the reaction Co(PF3)* → Co* + PF3* on Al/Co-terminated CoAl(110)
functional: rev-vdW-DF2
remark: the saddle has no imaginary mode on a rigid slab; an earlier saddle may be higher; the saddle is mainly another motion than the bond's breaking
stretched Co-F bond length in the TS geometry (bond breaking): 2.19 Å
Q_ads^TS (Bader, net): -0.52 e
zero-point energy correction to the forward activation energy: 0.00 eV